First-principles data

| Formula | Space group | System | Functional | Remark | Result |
|---|---|---|---|---|---|
| hexagonal GaN | - | $\mathrm{Mg_{Ga}}$–$\mathrm{V_{Ga}}$, net spin 2 μB at charge +2 and 1 μB at charge +1 | HSE06 | the same atoms are lower as another defect; such energies were too low in their lab check | vertical luminescence energy for conduction-band electron capture, initial defect charge +2 2.11 eV; optical ionization energy (vertical) for hole detrapping from charge +2 1.10 eV |
| the transition state of the gas-phase ligand exchange BHBr2 + SiH4 → BH2Br + SiH3Br | - | singlet path | ωB97X-D3(BJ) | - | bond-breaking B···Br distance 2.10 angstrom; B–Br Mayer BO (bond being broken) 0.82; bond-breaking Si···H distance 1.84 angstrom; Si–H Mayer BO (bond being broken) 0.30; length of the developing boron–hydrogen bond 1.24 angstrom; B–H Mayer bond order (forming bond) 0.65 |
| near-interface O vacancy in the nitrided SiO$_2$/4H-SiC system on the polar (0001) and (000-1) faces | - | 2.1 Å into the amorphous SiO2 from interface 1, the Si face, (0001), of 4H-SiC against nitrided SiO2, total charge 0, reaction: Si-Si + H2O → Si-OH + H-Si | r²SCAN+rVV10 | one path at one site in one model; not checked against measurements | IS energy referenced to the separated reactants, neutral site and gas-phase H$_2$O -0.74 eV; TS energy referenced to the separated reactants, neutral site and gas-phase H$_2$O 0.01 eV; final-state energy relative to the isolated neutral site and gas-phase H$_2$O -2.59 eV |
| ZnO (110) slab, free-standing, with 10 cation monolayers, taken from bulk zinc blende (F-43m) ZnO | - | indexed on a 4.5 × 4.5 × 4.5 Å cell, 2×2 cell, with 3 HF taken up on each face per 58 Å² cell | r²SCAN+rVV10 | not checked against measurements | avg. cation Bader charge, cation layer no. 1 from surface, avg. of both faces 1.35 e; avg. cation Bader charge, cation layer no. 2 from surface, avg. of both faces 1.27 e; avg. cation Bader charge, cation layer no. 3 from surface, avg. of both faces 1.26 e; avg. cation Bader charge, cation layer no. 4 from surface, avg. of both faces 1.26 e; avg. cation Bader charge, cation layer no. 5 from surface, avg. of both faces 1.26 e |
| Si dangling bond (backed by three O) with added H near the interface of SiO2 on Si0.5Ge0.5(001) strained to Si | - | 3.2 Å into the amorphous SiO2 from interface 2 | HSE06 | one site in one model; a lower structure may be missing; this method missed its lab check | passivation reaction energy relative to H$_2$ molecules, with the Fermi level at Si$_{0.5}$Ge$_{0.5}$ midgap (negative if exothermic) -1.97 eV |
| β-Si3N4(0001) with 6.0 OH and 6.0 NH per nm² | - | etch step (*N)Si(OH)3 + H2O(g) + H2O(g) → *NH + H2O(g) + Si(OH)4(g) (H2O breaking the last Si-N back bond, with a second H2O as the proton's relay; once the site has reacted with 2 H2O), 1.50 nm² cell | HSE06-D3(BJ)//r²SCAN+rVV10 | not checked against measurements; the reference surface relaxed to a lower form; the surface is metastable, as it has a lower form | total adsorption energy of the two co-adsorbed reactants (negative for exothermic adsorption) -1.12 eV; overall reaction energy (isolated reactants to isolated products) 0.04 eV; energy of reaction from infinitely separated reactants to surface-bound products prior to desorption -1.46 eV; energy change on desorption of both gaseous product molecules 1.50 eV |
| wurtzite AlN | P63mc | Li on Al's site next to a vacancy of N, charge -2, spin 1/2, about Cs symmetry, nucleus: N with 3 Al at 1.83 Å and 1 Li at 2.02 Å, 4.87 Å from the atom with the most spin | DD-PBE0 on HSE06 geometries | - | ¹⁴N Fermi contact hyperfine constant 3.47 MHz; ¹⁴N dipolar HFCC A$_{dip}$ (A∥ = A$_{iso}$ + 2A_dip) 0.30 MHz; ¹⁴N NQCC -0.49 MHz; site spin magnetisation (Voronoi-cell integration) 0.006 electrons |
| 3C-SiC | F$\bar{4}$3m | $\mathrm{V_{Si}}$-mediated $\mathrm{As_{Si}}$ diffusion, path: the lowest for long-range travel, charge 0 | r2SCAN | a rival form or path lies close; not checked against measurements | activation volume for migration (positive when the barrier increases with pressure) 9.7 Å^3; strain derivative of the migration barrier for biaxial strain in the (001) plane (tensile positive), minimum over orientations -279 meV/%; strain derivative of the migration barrier for biaxial strain in the (001) plane (tensile positive), maximum over orientations -18 meV/%; smallest signed change in migration barrier per unit tensile strain over all orientations, uniaxial stress along [110] -149 meV/%; max. dE_m/dε over orientations (uniaxial stress ∥ [110], tensile ε > 0) 63 meV/% |
| the reaction SiHCl3* → SiCl3* + H* on Co/Si-terminated CoSi(100) precovered with 8.5 Cl per nm² | - | 1.17 nm² cell | harmonic transition-state theory on r²SCAN+rVV10//rev-vdW-DF2 | the same calculation in rev-vdW-DF2 missed its lab check on clean surfaces' barriers; the surface itself rearranges; the layer rearranges into a higher form than its reference, and a lower one may exist; the slab's lower magnetic state isn't used; may be too fast, as any rise to the separated fragments isn't counted | log10 of the rate constant of the forward reaction in s⁻¹ at 200 °C -7.2; log10 of the rate constant of the forward reaction in s⁻¹ at 300 °C -3.9; log10 of the rate constant of the forward reaction in s⁻¹ at 400 °C -1.5 |
| hydroxylated α-Al2O3(0001), with 15.3 bridging OH per nm² | - | Ir atom (in a molecule with no bond to the surface; bonded to 6 O) of intact adsorbed Ir(acac)3, coverage 0.73 per nm² | r²SCAN+rVV10 | - | distance from Ir to its nearest bonded O neighbour 2.00 angstrom; longest Ir–O bond length 2.01 angstrom; height z (z = 0 at the top heavy atom of the adsorbate-free surface) 4.9 angstrom |
| gas-phase dissociative ionization e⁻ + Co(acac)(C2H4) → Co(C2H4)⁺ + acac + 2 e⁻ | - | acac: acetylacetonato | r²SCAN-D4//ωB97X-D3(BJ) | not checked against measurements | reaction threshold energy from thermochemistry at 0 K 11.18 eV |
| clean GaAs (111)B substrate with the (2×2) surface structure | - | reaction Si2H6(g) → SiH3* + SiH3* (dissociative adsorption) at two atoms of one trimer (bare As and bare As), 1.66 nm² cell | ωB97M-V//r²SCAN+rVV10 | r2SCAN+rVV10 missed its lab check on barriers | energy barrier measured from the adsorbed state 2.36 eV; E$_{TS}$ − E(separated reactants) 1.86 eV; backward reaction barrier 2.44 eV; overall energy barrier (largest rise from any state to a later one) 2.36 eV |
| Ge substituting for Al at the Σ3 (112)[1-10] symmetric tilt grain boundary in CsCl-type RhAl | - | most stable site, one solute atom per 0.87 nm² | r2SCAN | - | nearest Rh neighbour distance from the Ge solute 2.53 angstrom; nearest Al neighbour distance from the Ge solute 2.67 angstrom; Q$_{Bader}$(Ge solute) 0.19 e; V$_{Vor}$(Ge solute) 13.7 Å^3 |
| reaction MoCp2* + H* → Mo(Cp)* + CpH* on Mo/N-terminated β-Mo2N(001) | - | - | optB88-vdW//rev-vdW-DF2 | the same calculation in rev-vdW-DF2 missed its lab check; an adsorbate's ring lies on the surface, and has nearly left its metal; a lower path, on which other bonds change too, may exist; only an estimate, as no saddle converged | activation energy relative to the separately adsorbed reactants 2.29 eV |
| gaseous AlI | - | name: aluminium monoiodide | binary-encounter-Bethe (BEB) theory on G0W0 levels//ωB97X-D3(BJ) | not checked against measurements | total electron impact ionisation cross-section at 10 eV 0.375 Å²; total electron impact ionisation cross-section at 12 eV 1.84 Å²; total electron impact ionisation cross-section at 15 eV 3.96 Å²; total electron impact ionisation cross-section at 20 eV 6.48 Å²; total electron impact ionisation cross-section at 30 eV 8.97 Å²; total electron impact ionisation cross-section at 50 eV 9.83 Å² |
| P vacancy (V_P) near the heterojunction of pseudomorphic In$_{0.5}$Ga$_{0.5}$P with GaAs(001) | - | 6.3 Å into the In0.5Ga0.5P from interface 1, at a site bonded to 2 Ga + 2 In | HSE06 | one site in one model; includes a wider rearrangement of the stack; this method missed its lab check | Hubbard U of the defect level, U_eff, with q = -2 as the middle charge state -0.02 eV |
| diffusion of the interstitial O along the coincidence interface of Si-terminated NiSi2(111) with Ta-terminated WC-type TaN(0001) | - | matched at 7:12 surface cells, rotated by 10.9°, TaN strained by -1% and -1% | r2SCAN | this method missed its lab check; an idealized interface | segregation energy referenced to the identical defect in bulk NiSi$_2$ (negative values favor segregation) -1.94 eV |
| single interstitial K atom in a-SnO$_2$ | - | charge +1, Fermi level at mid-gap, mean over cells' lowest sites | DD-PBE0 on r²SCAN geometries | not checked against measurements; a learned potential made the glass | E$_{sol}$ vs. isolated K atom -3.78 eV |
| reaction MoO2(acac)2* → MoO(acac)2* + O* on Mo(321) | - | acac: acetylacetonate | r²SCAN+rVV10//rev-vdW-DF2 | this method puts whole depositions too far uphill | surface reaction energy ΔE, each adsorbate in its own cell -1.65 eV |
| silicon-rich amorphous SiN:H network in which H makes up 13% of the atoms (Si$_{52}$N$_{56}$H$_{16}$ cell) | - | one H2 molecule, at one cell's bottleneck, in a ring of 7 Si and 5 N atoms, centred 1.3 Å from the nearest atom of the undisturbed glass, closest contact H to H 1.54 Å | r²SCAN on r²SCAN+rVV10 geometries | not checked against measurements; the glass is a bond-switching model | energy barrier for permeation from the gas phase to the highest saddle point on the most favourable path through the glass 2.68 eV; energy barrier for diffusion along the easiest path through the glass (highest point minus lowest-energy site) 2.71 eV |
| gas-phase dissociative electron attachment e⁻ + AuMe(PMe3) → Au(PMe3) + CH3⁻ | - | - | CCSD(T)//ωB97X-D3(BJ) | not checked against measurements | reaction threshold energy from thermochemistry at 0 K 3.20 eV |
| Cu-on-Al substitutional defect at a CsCl-type NiAl Σ5 (210)[001] symmetric tilt CSL boundary | - | 1.36 solute atoms per nm² | PBEsol + Landauer transport | the same calculation in r2SCAN missed its lab check on pure metals' clean boundaries; may not be converged | segregation-induced change in GB specific resistance 0.040 fΩ m²; area-specific resistance 0.823 fΩ m²; 1 − T̄ (T̄ = mean electron transmission probability) 45.7 %; area-normalized Landauer conductance 0.5555 ×10¹⁵ S/m² |
| amorphous oxide of Ga and Zn in the atomic ratio 1:1 | - | Ga atom (neighbours O at 1.82, 1.90, 1.98 and 2.25 Å; H at 1.67 Å; nearest metal Zn at 2.87 Å; 1.67 Å from the defect) at an O vacancy holding two H (charge 0; as two H on metals; the missing O was bonded to 2 Ga and 1 Zn; nearest metals Ga at 1.8 Å, Zn at 2.0 Å, Zn at 3.0 Å, Zn at 3.1 Å and Ga at 3.2 Å) | r²SCAN ΔSCF | not checked against measurements; a learned potential made the glass; includes a lasting rearrangement of the glass | XPS chemical shift ΔE$_b$ of the Ga 2p level relative to its mean in the defect-free film 0.37 eV |
| third transition state in the aqueous cleavage of the Ge-O bond of GeF3-OSi(OH)3 (a cluster model of a silicate of Ge) by H2O2 (keeping its O-O bond) | - | 3 further explicit waters, etchant at 1 mol/L, associative path; at this point: 2 H transfers | B3LYP-D4/C-PCM | - | Ge–O(leaving group) distance 1.955 angstrom; imag. freq. (abs. value) 528 cm⁻¹ |
| Al(CH$_3$)$_2$Cl on the Al/Sc-terminated (111) surface of Al$_3$Sc at an initial I coverage of 5.2 atoms nm⁻² | - | 1.16 nm² cell | optB88-vdW//rev-vdW-DF2 | the same calculation in rev-vdW-DF2 missed its lab check on clean surfaces; the layer rearranges into a higher form than its reference, and a lower one may exist | ΔE$_{ads}$ (negative for stable adsorption) -1.02 eV |
| amorphous phase of In-Ga-Zn-O with 1:3:2 cation stoichiometry | - | O atom (bonded to 1 In, 1 Ga and 2 Zn at 1.88 to 2.27 Å), defect-free, quenched sample 6 | r2SCAN | such values missed their lab check; a learned potential made the glass | NQCC C_Q for ¹⁷O 3.11 MHz; asymmetry η$_Q$ of the quadrupole coupling tensor 0.22 |
| Ti$_5$Si$_3$(0001) (Si/Ti termination) with a cyclopentadienyl adlayer | - | 1.44 nm² cell | rev-vdW-DF2 | not checked against measurements; the surface itself rearranges; a forced packing, past saturation | adsorbate formation energy averaged over the layer, 4.9 nm⁻², with chemical potentials set by CH$_4$(g) and H$_2$(g) 5.36 eV |
| a 6-atom Ta cluster on bare CoSi2(111), ending in a Si-Co-Si trilayer | - | lowest form found, unreacted with the surface | r²SCAN+rVV10 | this method missed its lab check; a much lower form may have been missed; a larger cell may hold a lower, longer shape; the program warned about an electronic state; the heaped form may be barely stable, or a saddle | binding energy per atom relative to isolated adatoms (positive = bound) -0.91 eV; detachment energy of one atom to an isolated adatom -0.51 eV; energy per atom above the bulk-metal reference 0.56 eV; binding energy per atom relative to free atoms (positive = bound) 7.75 eV |
| Al(111) clean surface | - | reaction GaMe3 → GaMe2* + Me* (dissociative adsorption), 1.10 nm² cell | rev-vdW-DF2//r²SCAN+rVV10 | not checked against measurements | E$_{ads}$ of the unreacted molecule (negative = bound) -0.55 eV; energy of the product relative to the separated reactants -0.69 eV |
| MgCp2 adsorbed on W(110), with half a layer of O in threefold hollows (2×1) | - | coverage 0.88 per nm², intact | vdW-DF2 | not checked against measurements; partly dissociated, with a bond stretched by over 18% | binding energy to the surface (negative if bound) -0.99 eV |
| monoclinic HfO$_2$ | - | $\mathrm{S_{O}}$–$\mathrm{Sr_{Hf}}$, charge -2, on the O site with 3 Hf at 2.04 to 2.14 Å | r2SCAN | - | O Bader charge averaged over 3 atoms located 3.5 Å from the center of the defect -1.35 e; Bader effective charge of an individual O atom at a distance of 3.6 Å from the defect center -1.35 e; Bader effective charge of an individual O atom at a distance of 3.8 Å from the defect center -1.35 e; Bader effective charge of an individual O atom at a distance of 3.9 Å from the defect center -1.30 e; Bader effective charge of an individual Hf atom at a distance of 4.0 Å from the defect center 2.62 e |
| amorphous In$_2$O$_3$ | - | In atom (with a share of the trapped electrons; neighbours O at 2.09, 2.27, 2.30 and 2.61 Å; nearest metal In at 2.80 Å; 1.85 Å from the defect) at an O vacancy (charge 0; the missing O was bonded to 3 In; nearest metals In at 1.9 Å, In at 2.0 Å, In at 2.3 Å, In at 2.5 Å and In at 3.4 Å) | r2SCAN | such values missed their lab check, which had only other elements; a learned potential made the glass; it may ionize in a larger cell; includes a lasting rearrangement of the glass | ¹¹⁵In nuclear quadrupole coupling constant (C_Q) -446 MHz; asymmetry η$_Q$ of the quadrupole coupling tensor 0.28 |